Relaxed structures from a DFT study of an ordered monolayer of the phosphonic acid C6H7O3P (R-PO(OH)2 → RPO3H* + ½ H2, R = phenyl) on bare Re(0001)

They can include metastable forms, forms that only their symmetry keeps from distorting, and reference structures, such as a clean host or a free molecule. Many lattices were held, and may come from another functional. Learned potentials proposed many of the starting structures, and made any amorphous part.

A slab (12 C, 12 H, 6 O, 2 P and 24 Re atoms), relaxed in rev-vdW-DF2 with the first 12 atoms held:
56
Lattice="-4.1273 -7.1486 0 4.1273 -2.3829 0 0 0 36" pbc="T T F"
Re 0 -7.943 1
Re -1.376 -5.56 1
Re 1.376 -5.56 1
Re 0 -3.177 1
Re 2.751 -3.177 1
Re 1.376 -0.794 1
Re -2.751 -6.354 3.226
Re 0 -6.354 3.226
Re -1.376 -3.971 3.226
Re 1.376 -3.972 3.226
Re 0 -1.589 3.226
Re 2.752 -1.589 3.226
Re -2.765 -7.932 5.542
Re -0.019 -7.932 5.52
Re -1.393 -5.552 5.529
Re -0.015 -3.169 5.517
Re 2.733 -3.168 5.531
Re 1.354 -5.548 5.552
Re -2.773 -6.34 7.646
Re -1.38 -3.968 7.624
Re -0.009 -1.587 7.624
Re 2.734 -1.584 7.649
Re -0.02 -6.351 7.664
Re 1.372 -3.97 7.67
O -2.7 -6.4 9.875
O 0.019 -6.269 9.884
O 1.487 -4.113 9.86
O 2.592 -1.603 9.887
O -1.554 -4.032 9.951
O 0.056 -1.397 9.953
H -1.754 -5.026 10.061
H 3.398 -3.157 10.09
P -2.655 -7.844 10.375
P 1.262 -5.532 10.361
C -2.69 -7.827 12.166
C 1.311 -5.5 12.157
H -0.672 -2.803 12.233
H 0.616 -8.212 12.26
H -0.812 -5.817 12.397
H 2.21 -2.691 12.38
C -3.168 -6.692 12.837
C -1.593 -2.905 12.814
C 0.138 -5.649 12.907
C 1.85 -1.8 12.9
C -3.205 -6.669 14.231
C -1.554 -2.846 14.207
C 0.183 -5.586 14.3
C 1.809 -1.771 14.294
H 0.551 -8.162 14.742
H -0.598 -2.691 14.709
H -0.74 -5.698 14.872
H 2.145 -2.643 14.857
C -2.777 -7.78 14.96
C 1.4 -5.378 14.951
H 1.436 -5.332 16.044
H -2.804 -7.76 16.053

A slab (12 C, 12 H, 6 O, 2 P and 24 Re atoms), relaxed in rev-vdW-DF2 with the first 12 atoms held:
56
Lattice="-6.8788 2.3829 0 -2.7515 -4.7658 0 0 0 36" pbc="T T F"
Re -5.503 -3.177 1
Re -2.752 -3.177 1
Re -6.879 -0.794 1
Re -4.127 -0.794 1
Re -1.376 -0.794 1
Re -5.503 1.589 1
Re -4.127 -3.971 3.226
Re -8.255 -1.589 3.226
Re -5.503 -1.589 3.226
Re -2.752 -1.589 3.226
Re -6.879 0.794 3.226
Re -4.127 0.794 3.226
Re -5.485 -3.173 5.528
Re -2.732 -3.175 5.535
Re -6.863 -0.791 5.522
Re -4.105 -0.787 5.542
Re -1.356 -0.79 5.537
Re -5.481 1.595 5.537
Re -4.117 -3.964 7.65
Re -5.496 -1.59 7.63
Re -2.737 -1.587 7.647
Re -6.87 0.793 7.637
Re -8.235 -1.588 7.658
Re -4.121 0.79 7.658
O -8.314 -1.664 9.793
O -4.172 0.674 9.832
O -4.051 -3.94 9.921
O -2.758 -1.526 9.927
O -5.283 -1.644 9.972
O -7.032 0.985 10.023
H -5.012 -2.624 10.062
H -1.154 -1.612 10.086
P -2.727 -4.58 10.378
P -3.993 -0.729 10.376
H -7.635 -0.84 11.956
H -6.586 -3.243 12.175
C -9.395 -2.082 12.158
C -4.078 -0.62 12.166
H -4.391 -2.74 12.475
C -8.335 -1.305 12.656
H -1.459 -0.95 12.675
C -3.953 0.629 12.789
C -4.276 -1.765 12.949
C -0.635 -0.339 13.05
C -8.171 -1.153 14.031
C -3.993 0.718 14.18
C -4.324 -1.667 14.339
H -7.337 -0.557 14.409
C -0.461 -0.187 14.426
H -6.644 -3.075 14.657
H -4.468 -2.566 14.937
C -9.05 -1.781 14.917
C -4.176 -0.425 14.957
H -1.152 -0.682 15.113
H -8.917 -1.661 15.997
H -4.21 -0.347 16.048

A slab (12 C, 12 H, 6 O, 2 P and 24 Re atoms), relaxed in rev-vdW-DF2 with the first 12 atoms held:
56
Lattice="-4.1273 -7.1486 0 4.1273 -2.3829 0 0 0 36" pbc="T T F"
Re 0 -7.943 1
Re -1.376 -5.56 1
Re 1.376 -5.56 1
Re 0 -3.177 1
Re 2.751 -3.177 1
Re 1.376 -0.794 1
Re -2.751 -6.354 3.226
Re 0 -6.354 3.226
Re -1.376 -3.971 3.226
Re 1.376 -3.972 3.226
Re 0 -1.589 3.226
Re 2.752 -1.589 3.226
Re -0.02 -7.931 5.533
Re 1.359 -5.553 5.533
Re -1.39 -5.546 5.531
Re -0.019 -3.165 5.531
Re 2.737 -3.162 5.533
Re 1.36 -0.787 5.533
Re -2.768 -6.35 7.62
Re 1.362 -3.969 7.62
Re -1.387 -8.729 7.669
Re -0.015 -6.35 7.651
Re -1.385 -3.964 7.664
Re -0.012 -1.585 7.651
O 0.037 -6.478 9.872
O -1.486 -3.946 9.854
O 0.042 -1.712 9.87
O 2.63 -1.557 9.869
O -2.646 -6.208 9.969
O 1.501 -3.834 9.994
H -1.693 -6.538 10.078
H 2.467 -4.145 10.073
P 1.379 -7.006 10.368
P 1.375 -2.257 10.379
H -3.593 -7.346 12.202
C 1.396 -6.948 12.159
C 1.362 -2.198 12.173
H -0.596 -4.248 12.251
H -0.737 -7.264 12.377
H 2.177 -4.187 12.472
C -1.518 -4.35 12.829
C 0.922 -1.023 12.805
C 0.211 -7.093 12.895
C 1.837 -3.265 12.949
C -1.495 -4.265 14.222
C 0.968 -0.92 14.195
C 0.24 -7.007 14.287
C 1.876 -3.156 14.339
H -3.505 -7.152 14.674
H -0.546 -4.093 14.732
H -0.69 -7.105 14.849
H 2.254 -3.993 14.93
C 1.448 -6.78 14.95
C 1.447 -1.984 14.963
H 1.466 -6.704 16.042
H 1.484 -1.899 16.053

A slab (12 C, 12 H, 6 O, 2 P and 28 Re atoms), relaxed in rev-vdW-DF2 with the first 14 atoms held:
60
Lattice="-6.8788 -7.1486 0 4.1273 -2.3829 0 0 0 36" pbc="T T F"
Re -2.752 -7.943 1
Re -4.127 -5.56 1
Re -1.376 -5.56 1
Re -2.752 -3.177 1
Re 0 -3.177 1
Re 2.751 -3.177 1
Re 1.376 -0.794 1
Re -5.503 -6.354 3.226
Re -2.751 -6.354 3.226
Re 0 -6.354 3.226
Re -1.376 -3.971 3.226
Re 1.376 -3.971 3.226
Re 0 -1.589 3.226
Re 2.752 -1.589 3.226
Re -2.759 -7.932 5.525
Re -1.393 -5.556 5.549
Re -2.776 -3.173 5.541
Re -0.018 -3.169 5.543
Re 2.736 -3.191 5.535
Re 1.353 -0.791 5.522
Re -4.144 -5.552 5.551
Re -5.511 -6.367 7.635
Re -1.402 -3.964 7.632
Re 2.737 -1.596 7.577
Re -2.772 -6.376 7.654
Re -0.019 -6.345 7.683
Re 1.354 -3.962 7.655
Re -0.003 -1.567 7.681
O -2.772 -6.631 9.899
O -0.189 -6.32 9.903
O 1.406 -4.044 9.884
O -0.124 -1.461 9.856
O -5.343 -6.268 10.018
O -1.267 -3.755 10.008
H -4.355 -6.524 10.094
H -0.315 -4.084 10.114
P -1.401 -7.088 10.414
P -1.367 -2.161 10.384
C -1.442 -7.039 12.207
H -2.128 -4.983 12.223
C -1.347 -2.078 12.174
H 0.756 -1.604 12.251
H 0.677 -4.933 12.393
H -4.902 -6.694 12.507
C -1.827 -5.84 12.832
C -0.15 -1.775 12.838
C 1.609 -4.694 12.91
C -5.202 -5.761 12.988
C -1.837 -5.753 14.223
C -0.129 -1.7 14.231
C 1.636 -4.611 14.302
C -5.216 -5.666 14.38
H -2.141 -4.819 14.7
H 0.807 -1.48 14.747
H 0.717 -4.78 14.867
C -1.467 -6.856 14.998
H -4.916 -6.525 14.984
C -1.298 -1.922 14.963
H -1.475 -6.785 16.089
H -1.279 -1.861 16.054

A slab (12 C, 12 H, 6 O, 2 P and 28 Re atoms), relaxed in rev-vdW-DF2 with the first 14 atoms held:
60
Lattice="-6.8788 2.3829 0 -5.503 -4.7658 0 0 0 36" pbc="T T F"
Re -8.255 -3.177 1
Re -5.503 -3.177 1
Re -9.63 -0.794 1
Re -6.879 -0.794 1
Re -4.127 -0.794 1
Re -1.376 -0.794 1
Re -5.503 1.589 1
Re -6.879 -3.972 3.226
Re -11.006 -1.589 3.226
Re -8.255 -1.589 3.226
Re -5.503 -1.589 3.226
Re -2.752 -1.589 3.226
Re -6.879 0.794 3.226
Re -4.127 0.794 3.226
Re -8.238 -3.179 5.539
Re -9.627 -0.802 5.525
Re -6.868 -0.802 5.525
Re -4.128 -0.793 5.521
Re -1.359 -0.792 5.519
Re -5.499 -3.18 5.567
Re -5.5 1.594 5.556
Re -8.239 -1.569 7.627
Re -2.751 -1.586 7.585
Re -6.888 0.809 7.644
Re -4.116 0.779 7.619
Re -6.895 -3.979 7.685
Re -10.967 -1.59 7.684
Re -5.489 -1.592 7.664
O -6.941 0.928 9.747
O -6.954 -3.859 9.886
O -8.139 -1.576 9.939
O -5.616 -1.645 9.868
O -10.759 -1.809 10.038
H -9.11 -1.807 10.169
H -4.828 -0.33 10.28
P -6.824 -2.434 10.394
O -4.503 0.63 10.404
P -5.804 1.594 10.498
H -8.161 0.52 11.688
C -6.745 -2.373 12.185
H -4.885 -1.259 12.238
C -6.378 1.624 12.203
H -8.54 -3.549 12.455
C -7.585 0.965 12.502
C -5.693 -1.698 12.826
C -7.751 -2.976 12.952
H -10.244 -1.97 13.003
C -11.155 -2.529 13.232
C -8.032 0.891 13.819
H -8.969 0.373 14.045
C -5.673 -1.594 14.215
C -7.732 -2.856 14.342
C -11.602 -2.619 14.551
H -4.857 -1.057 14.705
C -7.281 1.466 14.847
H -8.523 -3.324 14.935
C -6.701 -2.157 14.973
H -11.033 -2.135 15.35
H -7.628 1.402 15.882
H -6.692 -2.063 16.062

A slab (12 C, 12 H, 6 O, 2 P and 28 Re atoms), relaxed in rev-vdW-DF2 with the first 14 atoms held:
60
Lattice="-6.8788 -7.1486 0 4.1273 -2.3829 0 0 0 36" pbc="T T F"
Re -2.752 -7.943 1
Re -4.127 -5.56 1
Re -1.376 -5.56 1
Re -2.752 -3.177 1
Re 0 -3.177 1
Re 2.751 -3.177 1
Re 1.376 -0.794 1
Re -5.503 -6.354 3.226
Re -2.751 -6.354 3.226
Re 0 -6.354 3.226
Re -1.376 -3.971 3.226
Re 1.376 -3.971 3.226
Re 0 -1.589 3.226
Re 2.752 -1.589 3.226
Re -5.513 -7.929 5.507
Re -4.143 -5.556 5.545
Re -0.017 -3.194 5.537
Re 2.725 -3.174 5.511
Re -2.764 -7.93 5.558
Re -1.4 -5.559 5.557
Re -2.769 -3.178 5.553
Re -0.006 -6.357 7.648
Re -0.022 -1.588 7.566
Re 2.71 -1.588 7.606
Re -5.536 -6.37 7.671
Re -2.777 -6.36 7.7
Re -1.38 -3.974 7.669
Re 1.379 -3.956 7.66
O -5.735 -6.48 9.841
O -2.839 -6.57 9.941
O -1.271 -4.061 9.924
O 1.331 -3.81 9.919
O 2.701 -1.57 9.866
O 0.211 -6.119 10.065
H -2.959 -4.057 10.148
H 2.368 -2.471 10.162
P -2.769 -8.028 10.36
P 0.085 -4.537 10.44
H 0.734 -0.705 12.041
C -2.825 -8.229 12.143
C 0.078 -4.418 12.229
H -2.029 -4.865 12.367
H 2.185 -3.937 12.402
H -3.682 -6.288 12.533
C -6.541 -7.071 12.696
C -1.121 -4.633 12.926
C 1.246 -4.1 12.938
C -3.319 -7.218 12.977
C -6.613 -7.272 14.073
C -1.151 -4.537 14.316
C 1.209 -4.001 14.33
C -3.368 -7.418 14.357
H 0.591 -1.078 14.495
H -2.091 -4.694 14.849
C -2.952 -8.633 14.906
H 2.122 -3.758 14.875
H -3.757 -6.629 15.005
C 0.014 -4.222 15.019
H -3 -8.787 15.987
H -0.01 -4.143 16.109

A slab (12 C, 12 H, 6 O, 2 P and 32 Re atoms), relaxed in rev-vdW-DF2 with the first 16 atoms held:
64
Lattice="-6.8788 2.3829 0 -1.3757 -7.1486 0 0 0 36" pbc="T T F"
Re -4.127 -5.56 1
Re -1.376 -5.56 1
Re -5.503 -3.177 1
Re -2.751 -3.177 1
Re -6.879 -0.794 1
Re -4.127 -0.794 1
Re -1.376 -0.794 1
Re -5.503 1.589 1
Re -2.751 -6.354 3.226
Re -6.879 -3.971 3.226
Re -4.127 -3.971 3.226
Re -1.376 -3.971 3.226
Re -5.503 -1.589 3.226
Re -2.752 -1.589 3.226
Re -6.879 0.794 3.226
Re -4.127 0.794 3.226
Re -4.101 -5.559 5.529
Re -5.491 -3.162 5.544
Re -2.722 -3.159 5.522
Re -6.852 -0.793 5.53
Re -4.1 -0.783 5.549
Re -1.364 -0.778 5.543
Re -5.474 1.607 5.523
Re -1.349 -5.549 5.55
Re -4.109 -3.951 7.585
Re -1.362 -3.96 7.648
Re -6.86 0.816 7.586
Re -4.114 0.805 7.645
Re -2.739 -6.328 7.656
Re -6.846 -3.979 7.688
Re -5.489 -1.562 7.654
Re -2.717 -1.597 7.687
O -2.931 -6.227 9.917
O -6.67 -3.881 9.882
O -5.674 -1.463 9.922
O -2.529 -1.497 9.875
O -1.301 -4.191 10.02
O -4.058 0.572 10.011
H -2.03 -4.895 10.132
H -4.783 -0.141 10.111
P -6.731 -2.457 10.412
P -2.614 -0.075 10.406
C -6.703 -2.519 12.204
C -2.6 -0.132 12.197
H -7.716 -4.431 12.265
H -1.947 -2.191 12.257
H -4.655 -5.232 12.43
H -5.674 -0.625 12.452
C -7.281 -3.62 12.857
C -2.216 -1.313 12.851
C -2.968 1.001 12.942
C -6.132 -1.48 12.956
C -2.197 -1.356 14.246
C -7.295 -3.674 14.25
C -6.141 -1.545 14.35
C -2.95 0.948 14.336
H -7.756 -4.528 14.752
H -1.9 -2.278 14.753
H -4.617 -5.32 14.913
H -5.68 -0.741 14.929
C -6.723 -2.639 14.996
C -2.565 -0.229 14.987
H -6.73 -2.685 16.088
H -2.556 -0.269 16.079

A slab (12 C, 12 H, 6 O, 2 P and 32 Re atoms), relaxed in rev-vdW-DF2 with the first 16 atoms held:
64
Lattice="-5.503 -9.5315 0 4.1273 -2.3829 0 0 0 36" pbc="T T F"
Re -1.376 -10.326 1
Re -2.752 -7.943 1
Re 0 -7.943 1
Re -1.376 -5.56 1
Re 1.376 -5.56 1
Re 0 -3.177 1
Re 2.752 -3.177 1
Re 1.376 -0.794 1
Re -4.127 -8.737 3.226
Re -1.376 -8.737 3.226
Re -2.751 -6.354 3.226
Re 0 -6.354 3.226
Re -1.376 -3.971 3.226
Re 1.376 -3.971 3.226
Re 0 -1.589 3.226
Re 2.752 -1.589 3.226
Re -1.386 -10.307 5.531
Re -0.016 -7.938 5.526
Re -1.407 -5.542 5.537
Re 1.364 -5.548 5.527
Re 2.73 -3.179 5.531
Re 1.35 -0.78 5.508
Re -2.767 -7.924 5.558
Re -0.025 -3.172 5.557
Re -4.155 -8.74 7.638
Re -1.4 -8.738 7.649
Re -0.008 -6.351 7.589
Re -0.013 -1.565 7.642
Re 2.728 -1.576 7.581
Re -2.757 -6.341 7.694
Re -1.392 -3.975 7.69
Re 1.364 -3.95 7.652
O -1.629 -8.903 9.884
O -2.592 -6.487 9.899
O -1.202 -4.036 9.883
O 1.387 -3.665 9.908
O -4.141 -8.526 10.047
O -0.181 -1.682 10.011
H -0.726 -10.171 10.117
H 2.964 -3.802 10.119
P -2.681 -7.913 10.413
P -0.007 -3.261 10.406
C -2.563 -7.943 12.202
H -0.558 -7.118 12.157
C -0.013 -3.301 12.196
H -1.929 -4.286 12.31
H 1.917 -2.322 12.371
H -4.524 -8.796 12.548
C -1.368 -7.494 12.79
C -1.1 -3.86 12.882
C 1.07 -2.76 12.91
C -3.6 -8.435 13.007
C -1.217 -7.542 14.174
C -1.098 -3.88 14.278
C 1.065 -2.787 14.303
C -3.442 -8.476 14.394
H -0.286 -7.197 14.63
H -1.94 -4.325 14.815
H 1.911 -2.373 14.857
H -4.253 -8.857 15.019
C -2.253 -8.031 14.977
C -0.019 -3.347 14.986
H -2.129 -8.07 16.062
H -0.018 -3.373 16.079

A slab (12 C, 12 H, 6 O, 2 P and 32 Re atoms), relaxed in rev-vdW-DF2 with the first 16 atoms held:
64
Lattice="-8.2545 4.7658 0 -2.7515 -4.7658 0 0 0 36" pbc="T T F"
Re -2.751 -3.177 1
Re -6.879 -0.794 1
Re -4.127 -0.794 1
Re -1.376 -0.794 1
Re -8.255 1.589 1
Re -5.503 1.589 1
Re -2.751 1.589 1
Re -6.879 3.972 1
Re -5.503 -1.589 3.226
Re -2.752 -1.589 3.226
Re -9.63 0.794 3.226
Re -6.879 0.794 3.226
Re -4.127 0.794 3.226
Re -1.376 0.794 3.226
Re -8.255 3.177 3.226
Re -5.503 3.177 3.226
Re -2.752 -3.191 5.546
Re -9.631 -0.789 5.544
Re -6.876 -0.806 5.542
Re -4.134 -0.793 5.526
Re -1.369 -0.783 5.535
Re -8.262 1.593 5.516
Re -5.495 1.596 5.527
Re -5.502 -3.173 5.552
Re -2.761 -1.593 7.586
Re -6.886 0.79 7.579
Re -4.129 0.78 7.636
Re -8.252 3.178 7.645
Re -5.515 3.17 7.646
Re -5.507 -1.585 7.687
Re -9.608 0.822 7.676
Re -1.387 0.783 7.68
O -1.303 0.655 9.879
O -9.705 0.91 9.853
O -5.545 3.004 9.927
O -5.707 -1.592 9.957
O -4.099 0.884 9.965
O -8.085 3.365 9.988
H -7.112 3.08 10.095
H -4.793 0.238 10.262
P -2.693 -4.574 10.369
P -6.961 -2.309 10.438
C -2.641 -4.544 12.164
H -9.006 1.259 12.227
C -4.234 2.415 12.226
H -4.839 -2.145 12.386
H -1.779 -0.814 12.392
H -6.391 2.202 12.368
C -9.805 0.809 12.823
C -5.78 -2.244 12.936
C -0.926 -0.363 12.909
C -5.448 2.271 12.918
C -9.754 0.81 14.218
C -5.792 -2.277 14.33
C -0.868 -0.36 14.302
C -5.45 2.233 14.312
H -8.901 1.265 14.729
H -6.395 2.132 14.85
H -4.851 -2.199 14.88
H -1.678 -0.812 14.88
C -10.785 0.225 14.958
C -4.248 2.346 15.017
H -10.74 0.223 16.05
H -4.254 2.322 16.11

A slab (12 C, 12 H, 6 O, 2 P and 32 Re atoms), relaxed in rev-vdW-DF2 with the first 16 atoms held:
64
Lattice="-6.8788 2.3829 0 -1.3757 -7.1486 0 0 0 36" pbc="T T F"
Re -4.127 -5.56 1
Re -1.376 -5.56 1
Re -5.503 -3.177 1
Re -2.751 -3.177 1
Re -6.879 -0.794 1
Re -4.127 -0.794 1
Re -1.376 -0.794 1
Re -5.503 1.589 1
Re -2.751 -6.354 3.226
Re -6.879 -3.971 3.226
Re -4.127 -3.971 3.226
Re -1.376 -3.971 3.226
Re -5.503 -1.589 3.226
Re -2.752 -1.589 3.226
Re -6.879 0.794 3.226
Re -4.127 0.794 3.226
Re -1.349 -5.547 5.531
Re -2.753 -3.177 5.542
Re -6.852 -0.798 5.505
Re -4.108 -0.785 5.521
Re -1.361 -0.777 5.516
Re -5.459 1.607 5.526
Re -4.088 -5.528 5.572
Re -5.478 -3.162 5.57
Re -1.353 -3.95 7.627
Re -2.756 -1.581 7.596
Re -6.856 0.791 7.564
Re -4.092 0.812 7.611
Re -2.736 -6.344 7.693
Re -6.872 -3.964 7.687
Re -5.477 -1.576 7.684
Re -4.094 -3.956 7.791
C -1.266 -0.867 9.502
C -5.646 1.59 9.582
O -1.321 -3.738 9.674
C -6.871 0.82 9.679
H -2.175 -1.477 9.752
O -5.619 -1.469 9.854
H -4.704 1.057 9.856
C -2.7 -6.65 9.992
C -7.099 -4.167 9.975
O -4.016 -3.994 10.043
H -3.634 -6.28 10.407
C -1.486 -6.077 10.392
H -6.205 -3.702 10.372
P -6.934 -0.784 10.356
H -4.523 -1.62 10.889
H -1.534 -5.271 11.104
P -3.823 -3.539 11.495
O -3.835 -1.958 11.573
O -7.1 -0.812 11.859
H -1.591 -3.55 12.13
O -2.554 -3.973 12.282
H -3.025 0.846 12.253
C -5.122 -4.259 12.508
C -5.183 -5.657 12.66
H -6.056 -2.372 13.004
C -6.096 -3.456 13.109
C -4.864 0.911 13.357
H -4.91 -0.174 13.454
C -7.16 -4.045 13.798
C -5.867 1.715 13.907
H -7.933 -3.41 14.237
H -6.711 1.252 14.423
